First-principles data

When scandium-doped HfO₂ in the polar Pca2_1 phase, Sc on 6.25% of cation sites with compensating V_O on 1.56% of O sites (biaxially strained (-2%) (111) film, single Hf₃₀Sc₂O₆₃ SQS, coherent polarization reversal, O-crossing path through Pbcm (cation planes traversed)) is calculated with r²SCAN+rVV10, the mean anion–cation relative displacement is 0.675 angstrom and the effective charge of an anion over its travel is -2.03 e.
We ran r²SCAN+rVV10 on wurtzite-phase AlN in which 12.5% of the cations are replaced by magnesium and 12.5% by hafnium, with every second basal cation layer left undoped (unstressed, Al₃₆Mg₆Hf₆N₄₈ simulation cell, collective (uniform) polarization switching through a layered hexagonal intermediate structure) and found that its mean anion–cation relative displacement is 1.168 angstrom and its effective charge of an anion over its travel is -2.96 e.
We ran r²SCAN+rVV10 on erbium-doped HfO₂ in the polar Pca2_1 phase, Er on 6.25% of cation sites with compensating V_O on 1.56% of O sites ((001) thin film, in-plane biaxial strain -2%, one Hf₃₀Er₂O₆₃ quasirandom supercell, homogeneous ferroelectric switching with the path passing through the tetragonal polymorph) and found that its mean anion–cation relative displacement is 0.561 angstrom and its effective charge of an anion over its travel is -2.02 e.
We ran r²SCAN+rVV10 on polar orthorhombic (Pca21) HfO2 with Sn on 6.25% of the cation sites ((001) film at 0% biaxial strain, one quasi-random Hf30Sn2O64 cell, uniform polarization reversal with oxygen crossing the cation planes, through Pbcm) and found that its mean anion–cation relative displacement is 0.701 angstrom and its effective charge of an anion over its travel is -2.05 e.
We ran r²SCAN+rVV10 on the polar Pca2₁ phase of HfO₂ with 6.25 cat.% Gd and F on 3.12% of anion sites (zero stress, single Hf₃₀Gd₂O₆₂F₂ SQS, homogeneous polarization switching via Pbcm, O ions crossing the cation planes) and found that its mean anion–cation relative displacement is 0.708 angstrom and its effective charge of an anion over its travel is -1.98 e.
When polar Pca2₁ Hf₀.₅Zr₀.₅O₂ with cation-site fractions of 6.25% Ca and 12.5% Ta (zero stress, single Hf₁₃Zr₁₃Ta₄Ca₂O₆₄ SQS, homogeneous polarization switching via Pbcm, O ions crossing the cation planes) is calculated with r²SCAN+rVV10, the mean anion–cation relative displacement is 0.698 angstrom and the effective charge of an anion over its travel is -2.04 e.
We ran r²SCAN+rVV10 on w-ZnS:Cd with Cd at 8.33% of cation sites (0 GPa, one Zn₄₄Cd₄S₄₈ quasirandom supercell, spatially uniform +P to −P switching through P6_3/mmc) and found that its mean anion–cation relative displacement is 1.576 angstrom and its effective charge of an anion over its travel is -1.98 e.
When Hf₀.₅Zr₀.₅O₂ in space group Pca2₁ (No. 29) (biaxially strained (-3%) (011) film, single Hf₁₆Zr₁₆O₆₄ SQS, coherent polarization reversal, O-crossing path through Pbcm (cation planes traversed)) is calculated with r²SCAN+rVV10, the mean anion–cation relative displacement is 0.659 angstrom and the effective charge of an anion over its travel is -2.00 e.
When polar orthorhombic HfO₂ doped with 3.12% Sr (cation-site basis) with both compensating (1.56%) and uncompensated (1.56%) vacancies on the O sites (cell relaxed to zero stress, single Hf₃₁SrO₆₂ SQS, all units switched together via the tetragonal structure) is calculated with r²SCAN+rVV10 (remark: the tetragonal structure is distorted), the mean anion–cation relative displacement is 0.543 angstrom and the effective charge of an anion over its travel is -1.94 e.
When polar orthorhombic (Pca21) ZrO2 with La on 6.25% of the cation sites and compensating vacancies on 1.56% of the O sites ((111) film at +1% biaxial strain, one quasi-random Zr30La2O63 cell, uniform polarization reversal with oxygen crossing the cation planes, through Pbcm) is calculated with r²SCAN+rVV10, the mean anion–cation relative displacement is 0.734 angstrom and the effective charge of an anion over its travel is -2.02 e.
We ran r²SCAN+rVV10 on wurtzite AlN with 4.17% Sr and 4.17% Zr on the cation sublattice (0 GPa, one Al₄₄Sr₂Zr₂N₄₈ quasirandom supercell, spatially uniform +P to −P switching through P6_3/mmc) and found that its mean anion–cation relative displacement is 1.166 angstrom and its effective charge of an anion over its travel is -2.98 e.
When polar Pca2₁ HfO₂ with cation-site fractions of 6.25% Al and 3.12% W (cell relaxed to zero stress, single Hf₂₉Al₂WO₆₄ SQS, all units switched together via the tetragonal structure) is calculated with r²SCAN+rVV10 (remark: the tetragonal structure is distorted), the mean anion–cation relative displacement is 0.513 angstrom and the effective charge of an anion over its travel is -1.94 e.